{"formula": "bare Cu(111) versus methylated amorphous SiO2 (a model of SiOCH), with 2.8 Si-CH3 and 1.4 OH per nm²", "case": "initial uptake of pentakis(dimethylamido)tantalum after the inhibitor butanethiol (100 Pa; a full layer wherever it stays), P_prec = 10 Pa", "xc": "transition-state theory on r²SCAN+rVV10 (no better than guessing on published processes)", "remark": "this method missed its lab check on sticking probabilities; first steps on ideal surfaces, not a film's selectivity; one patch of a glass that a learned potential made; the limits are for a further step that takes 1 s or no time; the slab may have a lower form; this approach missed its lab check on selectivity; uptake on Cu(111) is rough", "lower limit of log_10[R_uptake(Cu(111))/R_uptake(SiOCH)] at 150 °C": -48.2, "lower limit of log_10[R_uptake(Cu(111))/R_uptake(SiOCH)] at 250 °C": -42.6, "upper estimate of log10 of the uptake rate on Cu(111) relative to SiOCH at 150 °C": -40.6, "upper estimate of log10 of the uptake rate on Cu(111) relative to SiOCH at 250 °C": -33.9}